DFT results

crystal & space group & system & functional & remark & result \\
\hline
carbon (C) & Fd-3m & F on a lattice site, C3v-symmetric defect, net charge -1 & PBEsol at r²SCAN's lattice & - & bond length F-C (at the defect) 1.340 Å \\
bare C54-TiSi2(001) & - & F atom (bonded to C) of intact adsorbed CF, coverage 0.64 per nm² & r²SCAN+rVV10 & the thin slab distorts; the surface is metastable, as it has a lower form; at best metastable, as a reacted form is lower & bond length F-C 1.40 Å; height above the adsorbate-free surface's top heavy atom 2.3 Å \\